Computed values

one Ni atom on free-standing monolayer 1H-MoS2 with one S vacancy in the upper face, where it lands from above
functional: r2SCAN+rVV10
Bader partial charge of nickel: 0.01 e
Hirshfeld moment on Ni: 0.00 μB
M_tot: 0 μB
closest Ni–Mo distance: 2.48 angstrom

TiN (Fm-3m), Ni on Ti's site
functional: r2SCAN
partial charge on nickel from Bader analysis: 1.07 e
atomic magnetic moment of nickel: 1.45 μB
V_rel: -0.6 Å³
nearest Ni–N separation: 2.13 angstrom

clean (010) face of orthorhombic NiSi (Pnma, shortest axis b), surface Ni atom (bonded to 4 Si, and to C and Zn of the adsorbate; 0.2 Å above the adsorbate-free surface's top heavy atom) beside reacted ZnEt2 (split into C2H5Zn (on Ni and Si) and C2H5 (on Si)), surface coverage 0.44 nm⁻²
functional: r2SCAN on r2SCAN+rVV10 geometries
remark: the thin slab distorts; the surface is metastable, as it has a lower form; other products may be lower
atoms-in-molecules (AIM) charge on Ni in the ground state: -0.33 e
Bader charge on Ni in the core-hole state, including the charge of the hole: 0.03 e

tungsten carbide WC (P-6m2), Ni replacing C (Ni_C)
functional: r2SCAN
partial charge on nickel from Bader analysis: -0.53 e
atomic magnetic moment of nickel: 0.0 μB
V_rel: 8.3 Å³
nearest Ni–W separation: 2.31 angstrom
nearest Ni–C separation: 2.84 angstrom

NiAl(110) (clean surface), surface Ni atom (bonded to 6 Al and 4 Ni, and to B of the adsorbate; 0.1 Å below the adsorbate-free surface's top heavy atom) beside intact adsorbed BCl3, surface coverage 1.08 nm⁻²
functional: r2SCAN on r2SCAN+rVV10 geometries
atoms-in-molecules (AIM) charge on Ni in the ground state: -1.69 e
Bader charge on Ni in the core-hole state, including the charge of the hole: -0.97 e

molybdenum nitride MoN (Pnma), vacancy-assisted Ni migration, substituting for Mo, with an Mo vacancy partner, cell setting b < c < a
functional: r2SCAN
Bader charge of Ni in the lowest-energy configuration: 0.78 e
m_Ni, lowest-energy state: 0.0 μB
ground-state relaxation volume: -5.8 Å³
minimum Ni-N distance in the ground state: 1.84 angstrom

one Ni atom on free-standing monolayer h-BN with a six-atom hole (one ring), at the relaxed adatom position
functional: r2SCAN+rVV10
Bader partial charge of nickel: 0.30 e
Hirshfeld moment on Ni: 0.08 μB
M_tot: 0 μB
closest Ni–B distance: 1.88 angstrom
closest Ni–N distance: 1.99 angstrom

Ru (P6_3/mmc), vacancy-assisted Ni migration, Ru-site substitutional–vacancy pair, vacancy also on the Ru site
functional: r2SCAN
Bader charge of Ni in the lowest-energy configuration: 0.01 e
m_Ni, lowest-energy state: 0.0 μB
ground-state relaxation volume: -6.5 Å³
minimum Ni-Ru distance in the ground state: 2.62 angstrom

tungsten carbide W2C (P-31m), Ni diffusing interstitially
functional: r2SCAN
Bader atomic charge of nickel in the transition-state configuration: -0.51 e
magnetic moment of Ni at the transition state: 0.0 μB
defect relaxation volume in the saddle-point configuration: 12.4 Å³
closest Ni-W contact in the saddle-point configuration: 2.16 angstrom
closest Ni-C contact in the saddle-point configuration: 2.64 angstrom

intermetallic RuAl (Pm-3m), Ni_Ru at the unstable stacking fault (USF) of the [001](110) slip system
functional: r2SCAN
remark: this method probably overstates the magnetism
Bader charge of Ni at the site nearest the fault plane: -0.99 e
d_min(Ni–X) at the site nearest the fault plane, X = any neighboring atom: 2.455 angstrom
Bader charge on Ni in the bulk-like region far from the fault: -1.05 e
nearest-neighbor distance of Ni far from the fault: 2.577 angstrom

one Ni atom on free-standing monolayer 1H-MoSe2 with a vacancy of one Mo and three of its Se neighbours (cut from the upper face), where it lands from above
functional: r2SCAN+rVV10
Bader partial charge of nickel: 0.18 e
Hirshfeld moment on Ni: 0.22 μB
M_tot: 0 μB
closest Ni–Se distance: 2.25 angstrom
closest Ni–Mo distance: 2.68 angstrom

additional nickel atom in the amorphous SiO2 matrix, charge state q = +1, lowest-energy site per supercell, averaged over supercells
functional: r2SCAN
remark: a learned potential made the glass
Bader partial charge of nickel: 0.76 e
M_tot: 1 μB

one Ni atom on a substrate-free 1H-WS2 single layer with an isolated S vacancy in the upper atomic plane of S, at its adsorption site for approach from above
functional: r2SCAN+rVV10
Bader partial charge of nickel: -0.05 e
Hirshfeld moment on Ni: 0.00 μB
M_tot: 0 μB
closest Ni–W distance: 2.48 angstrom

single Ni adatom on a free-standing pristine 1T-HfSe2 monolayer, at the relaxed adatom position
functional: r2SCAN+rVV10
Bader partial charge of nickel: 0.03 e
Hirshfeld moment on Ni: 0.00 μB
M_tot: 0 μB
closest Ni–Se distance: 2.27 angstrom
closest Ni–Hf distance: 2.73 angstrom

Au (Fm-3m), Ni on Au's site at the coherent twin boundary on (111)
functional: r2SCAN
Bader charge of Ni at the site nearest the fault plane: 0.39 e
d_min(Ni–X) at the site nearest the fault plane, X = any neighboring atom: 2.852 angstrom
Bader charge on Ni in the bulk-like region far from the fault: 0.39 e
nearest-neighbor distance of Ni far from the fault: 2.842 angstrom
relaxation volume at a bulk-like site far from the fault plane: -6.4 Å³

molybdenum silicide MoSi2 (I4/mmm), Ni in an interstitial position (Ni_i)
functional: r2SCAN
partial charge on nickel from Bader analysis: -2.28 e
atomic magnetic moment of nickel: 0.0 μB
V_rel: 16.0 Å³
nearest Ni–Si separation: 2.05 angstrom
nearest Ni–Mo separation: 2.59 angstrom

Ta (Im-3m), substitutional Ni (Ni_Ta)
functional: r2SCAN
partial charge on nickel from Bader analysis: -0.93 e
atomic magnetic moment of nickel: 0.0 μB
V_rel: -7.4 Å³
nearest Ni–Ta separation: 2.82 angstrom

W (Im-3m), nickel on the tungsten sublattice at the γ_us configuration for (110) slip by 1/2[1-11]
functional: r2SCAN
Bader charge of Ni at the site nearest the fault plane: -0.42 e
d_min(Ni–X) at the site nearest the fault plane, X = any neighboring atom: 2.623 angstrom
Bader charge on Ni in the bulk-like region far from the fault: -0.32 e
nearest-neighbor distance of Ni far from the fault: 2.726 angstrom
relaxation volume at a bulk-like site far from the fault plane: -3.9 Å³

ZrN (Fm-3m), Ni migration by the vacancy mechanism, on Zr's site, paired with a vacancy of Zr
functional: r2SCAN
Bader charge of Ni in the lowest-energy configuration: 0.36 e
m_Ni, lowest-energy state: 0.0 μB
ground-state relaxation volume: -3.9 Å³
minimum Ni-N distance in the ground state: 1.97 angstrom
minimum Ni-Zr distance in the ground state: 2.54 angstrom